* Hg2Cd6S7Se (P3m1): WC (remark: doubtful: it includes the strain energy of another functional's geometry) enthalpy of formation -0.55 eV/atom
* FeCo₄Pd (P3m1): DFT (LDA) net spin moment 1.53 Bohr magnetons per atom
* ordered SnS₀.₄Se₀.₂Te₀.₄ (R-3m), +1.6% (0001) biaxial strain: PET-OMAD-S (machine-learned potential) elastic strain energy 2.103 meV/atom, avg. in-plane stress (+ = tension) 0.730 GPa
* RuCoCuAl (P4mm): PET-OMat-S (machine-learned potential) (remark: without LO-TO splitting) maximum zone-center phonon frequency (no LO-TO splitting) 306 1/cm
* TiAg₃ (I4/mmm): EAM (force field) Hill-averaged shear modulus G_H 30.94 GPa, Hill Young's modulus E_H 84.77 GPa, elastic stiffness constant C11 128.4 GPa, elastic stiffness constant C12 99.71 GPa, elastic stiffness constant C13 97.87 GPa, elastic stiffness constant C33 128.7 GPa
* BaPt₃Cu₂ (P6/mmm): DFT-HSE06 enthalpy of formation -0.59 eV/atom
* HfPd₄Al₃ (R-3m), (0001)-plane biaxial strain: -3%, cell clamped out of plane: DFT-r2SCAN computed bandgap energy 0.00 eV
* TaMoCo₄ (P-3m1): DFT-r2SCAN bulk modulus B 212 GPa
* Ti₄SnS₁₀ (C2/m): r2SCAN+D3(BJ) atomic volume 20.0 Å³ per atom
* YbAu₃B₂ (P6/mmm): MS2 electronic density of states near the Fermi level (within about 0.2 eV) 0.409 states/eV per atom
* BaCdAsF (P4/nmm): HSEsol computed lowest direct bandgap 1.611 eV
* CaMgPb₂P₄ (Ama2): MACE-MPA-0 (machine-learned potential) bulk modulus B 36 GPa
* La₂WO₆ (Pmn2₁), -2.25% (001) biaxial strain: optB88-vdW harmonic average of the effective mass of holes over crystal directions 2.585 m_0, elastic strain energy 10.05 meV/atom, avg. in-plane stress (+ = tension) -4.817 GPa
* orthorhombic CuGeO₃: OFR2 (remark: doubtful: the run may have ended in a false, metastable or unconverged electronic or spin state) net spin moment 0.00 Bohr magnetons per atom
* ordered CuIn₀.₅Al₀.₅O₂ (P2/m), -0.5% (100) biaxial strain: DFT-PBEsol effective mass of electrons 0.57 m_0
* Cu4Mg2SiGeS8 (Amm2): DFT-HSE06 computed lowest direct bandgap 2.339 eV